Formula, Theory, Remark, d(Ru–H) of the new bond in the first product [Å], Mayer bond order (MBO) of the newly formed Ru–H bond in the first product, Ru Hirshfeld charge (first product) [e]
exchange reaction RuH2Cl2(g) + AlH3(g) → RuH3Cl(g) + AlH2Cl(g), ωB97X-D3(BJ), "a species has a lower, rearranged form; a species is a high-lying singlet, not what would really form", 1.52, 0.82, 0.36